Computed values

DFT-r2SCAN run on α-quartz SiO2 [P3221], vacancy of O next to a vacancy of Si, charge 0 (remark: the pair came apart as it relaxed) finished: Bader charge of one Si atom 3.9 Å from the defect center = 3.21 e, Bader charge of one Si atom 4.2 Å from the defect center = 3.22 e, Bader charge of one O atom 5.0 Å from the defect center = -1.61 e, average net Bader charge of 2 oxygen atoms at a distance of 5.1 Å from the defect centre = -1.61 e, Bader charge of one Si atom 5.4 Å from the defect center = 3.23 e, Bader charge of one Si atom 5.7 Å from the defect center = 3.24 e
transition-state theory on rev-vdW-DF2//r2SCAN+rVV10 run on (2×1)-reconstructed Si(100) surface with each dimer atom capped by a single Cl, etch step (*Ge)(*Si)(*SiCl)SiCl + HCl(g) → (*Si)(*SiCl)SiCl2 + *GeH (HCl breaking the Si-Ge back bond; Ge in place of one of the site's Si neighbours), supercell cross-section 1.18 nm² (remark: r2SCAN+rVV10 missed its lab check on barriers) finished: log₁₀ of the barrier-crossing rate (s⁻¹ per free site) from the gas phase at 25 °C and 1 Torr = -19.8, log₁₀ of the barrier-crossing rate (s⁻¹ per free site) from the gas phase at 250 °C and 1 Torr = -10.1, log₁₀ of the barrier-crossing rate (s⁻¹ per free site) from the gas phase at 600 °C and 1 Torr = -4.8, log base 10 of the per-second reaction rate constant of the adsorbed species at 25 °C = -13.5
DFT-r2SCAN run on Ti3AlC(001)/m-HfO2(001)/Ti3AlC(001) stack, Al atom (bonded to 8 Ti at 2.65 to 2.84 Å; in the electrode's outer plane) in a stack (remark: one small model of the interface; the stack's own moments are left out) finished: Bader atomic charge QB(Al) in the electronic ground state = -1.22 e
DFT-r2SCAN run on amorphous In-Zn oxide (In:Zn = 1:3), O atom (bonded to 3 In and 1 Zn; 3.19 Å from the defect) at an O vacancy (charge +2; the missing O was bonded to 2 In and 2 Zn; nearest metals In at 2.1 Å, Zn at 2.6 Å, Zn at 2.6 Å, In at 2.7 Å and Zn at 3.2 Å) (remark: not checked against measurements; a learned potential made the glass; includes a lasting rearrangement of the glass; without the cell's charged background, about 0.2 eV higher per unit of positive charge; with the core hole its sign may differ) finished: O 1s BE shift (initial state only) vs. mean O BE of the defect-free film = 0.26 eV, defect-induced initial-state shift in the O 1s binding energy of the same atom = 0.41 eV
PBE0-D3(BJ)//ωB97X-D3(BJ) run on reaction TiHCl(g) → TiCl(g) + H(g) (remark: not checked against measurements) finished: BDE(0 K) = 2.64 eV
optB88-vdW//rev-vdW-DF2 run on the reaction OC(O)C(O)O* → 2 CO2* on Cu(111) (remark: not checked against measurements) finished: ΔE_rxn (species adsorbed separately) = -0.90 eV
r2SCAN on PBEsol geometries run on RuSi [Pm-3m], randomly placed Ru vacancies, 6.1 per 100 lattice sites, or 12% of the Ru sites finished: estimated relative weight of Si states in the Fermi-level PDOS = 17 %, estimated relative weight of Ru states in the Fermi-level PDOS = 83 %
rev-vdW-DF2 run on single Al dopant replacing a host atom 2.1 Å under the Mo(110) surface (remark: this method missed its lab check on pure metals) finished: Al_Mo defect formation energy with chemical potentials from solid Al and solid Mo = -0.41 eV, segregation energy E_seg with respect to the same type of site at a depth of 4.4 Å (negative if this site is favoured) = 0.14 eV
PBEsol + Boltzmann transport with a constant mean free path run on LiRhGa2 [Fm-3m, cubic], r²SCAN geometry (remark: not checked against measurements) finished: relative resistivity change in a transverse magnetic field (orbital effect, averaged over three axes, B times mean free path of 100 T nm) = 0.50 %, relative resistivity change in a transverse magnetic field (orbital effect, averaged over three axes, B times mean free path of 1000 T nm) = 17 %, orbital LMR at B × MFP = 100 T nm (mean of three axes) = 0.27 %, orbital LMR at B × MFP = 1000 T nm (mean of three axes) = 10 %
rev-vdW-DF2 run on C2H5* dissociation into CH3CH* and H* on the Si-terminated C49-TiSi2(021) surface (a < c < b) finished: C-H bond length in the transition state (breaking bond) = 1.84 Å, magnitude of the TS imaginary frequency with the slab atoms held fixed = 291 cm⁻¹, net charge on the adsorbate at the saddle point (Bader partitioning) = -1.31 e, ΔE_ZPE‡ for the forward reaction = -0.16 eV
rev-vdW-DF2//r2SCAN+rVV10 run on clean tungsten (110) surface, reaction C5H13O2Si* + H2 → C5H14O2Si + H* at a full inhibitor layer of trimethoxy(propyl)silane (bound by Si(nPr)(OMe)3 → SiC5H13O2* + CH2O* + ½ H2; 2.0 per nm²), simulation cell cross-section 1.48 nm² (remark: r2SCAN+rVV10 missed its lab check on layers' densities and losses; a higher saddle may lie on the way; the reference surface relaxed to a lower form) finished: energy of the transition state with respect to the separated reactants = -0.06 eV, highest energy barrier from a minimum lying on the path itself = 0.93 eV
B2GP-PLYP-D3(BJ)//ωB97X-D3(BJ) run on gas-phase ion-pair formation e⁻ + Ti(NH2)2(NMe2) → Ti(NH2)(NMe2)⁺ + NH2⁻ + e⁻ (remark: not checked against measurements) finished: 0 K thermochemical limit for the reaction = 9.43 eV
LAK on r2SCAN geometries run on Ga2O3 with an amorphous structure, Ga atom (bonded to 5 O; 3.89 Å from the defect) at interstitial H (charge -1; as a hydroxyl; nearest metals Ga at 2.4 Å, Ga at 2.4 Å, Ga at 2.8 Å, Ga at 3.0 Å and Ga at 3.3 Å) (remark: such values missed their lab check; a learned potential made the glass; metals trap two of the electrons, and in HSE06 such forms are almost never as stable as charge +1; includes a lasting rearrangement of the glass) finished: ⁷¹Ga quadrupole coupling constant (C_Q) = -7.2 MHz
r2SCAN+rVV10 with HSE06 band edges run on α-GeSe [Pnma, orthorhombic], tin replacing selenium (remark: a further charge may be stable) finished: maximum stable charge state = 0.00 e, lowest stable net charge = -2 e
DFT-r2SCAN run on Ga-doped wurtzite Al0.75Sc0.25N with Ga on 16.7% of cation sites, fully relaxed, single Al28Sc12Ga8N48 SQS finished: lattice parameter a = 3.231 Å, c-axis lattice parameter = 5.065 Å
detailed balance with unit sticking on optB88-vdW//rev-vdW-DF2 run on SiH3I adspecies on the Si-terminated (011) surface of PtSi (cell axes b < a < c) (remark: the same calculation in rev-vdW-DF2 missed its lab check on binding energies) finished: log10 k_des (s⁻¹) at 200 °C = 10.4, log10 k_des (s⁻¹) at 300 °C = 11.2, log10 k_des (s⁻¹) at 400 °C = 11.7
binary-encounter-Bethe (BEB) theory on Hartree-Fock orbitals with an ωB97M-V threshold run on gaseous Ir(Me-amd)(CO), name: carbonyl(N,N'-dimethylacetamidinato)iridium (remark: not checked against measurements; Hartree-Fock's electronic state may differ from DFT's) finished: total electron-impact ionization cross section at the peak = 23.3 Å², position of the maximum in the electron ionisation cross-section = 78 eV
DFT-r2SCAN run on a-InGaZnO4 at a low density of 5.24 g/cm³, O atom (bonded to 2 In, 1 Ga and 1 Zn at 1.90 to 2.12 Å), defect-free, melt-quenched sample 1 (remark: such values missed their lab check; a learned potential made the glass) finished: ¹⁷O quadrupole coupling constant (C_Q) = -2.89 MHz, quadrupolar asymmetry parameter ηQ = 0.64
PBE0-D3(BJ) on r2SCAN+rVV10 geometries run on amorphous Ta2O5, reaction Ta-O + NH3 → Ta-NH2 + H-O of one molecule with one Ta-O bond, at one 2.02 Å bond picked as typical, with the attacked Ta bonded to 6 O, and the leaving O to 2 Ta at an angle of 167° to the bond (remark: a learned potential made the glass; the attacked bond doesn't fully break; a higher saddle may lie on the way) finished: computed electronic gap of the cell at k = 0 in the transition state (TS) = 5.05 eV
RPBE ΔSCF on r2SCAN+rVV10 geometries run on clean Si-Co-Si trilayer-terminated CoSi2(111), Si atom (in SiH3; bonded to 3 H, and to Co of the surface) of reacted Si2H6 (split into SiH3 (on Co) and SiH3 (on Co and Si)), at a coverage of 0.91/nm² (remark: its lab check passed, but had no case like this; other products may be lower) finished: Si 2p3/2 core-level binding energy (CLBE, Fermi-level reference, aligned to one measured peak) = 99.33 eV, ΔBE(Si 2p3/2) vs. the substrate peak = -0.17 eV
CCSD(T)//PBE0-D3(BJ) run on gas-phase reaction LiEt → LiH + C2H4 (remark: not checked against measurements) finished: reaction enthalpy change, ΔH_rxn (298 K) = 80.5 kJ/mol
RPBE run on Ta2Si [I4/mcm], jump of one host Ta atom into a neighboring Ta vacancy, 2.85 Å jump with fractional vector 0.33, -0.33, 0 (remark: not checked against measurements) finished: migration barrier = 1.35 eV
scalar-relativistic MP2 run on Ni + Pb system (two neutral atoms in free space), lowest state found, referenced to the free atoms (remark: not checked against measurements; lacks spin-orbit coupling, which matters here; far from CCSD(T), as second order isn't enough) finished: E_int at R = 1.5 Å = 16.39 eV, E_int at R = 1.6 Å = 8.253 eV, E_int at R = 1.8 Å = -0.402 eV, E_int at R = 2 Å = -3.814 eV
rev-vdW-DF2//r2SCAN+rVV10 run on initially bare amorphous Al2O3, after adsorbing 7.2 HCl per nm², reaction HCl(g) → HCl(surface, split or whole), 1.11 nm² cell (remark: not checked against measurements; a rebuilt layer, which a real surface needn't reach; one patch of a glass that a learned potential made) finished: ΔEr averaged over coverage from 0 to this value = -1.20 eV, avg. reaction energy, initial coverage 5.4 nm⁻², final coverage as stated = -0.71 eV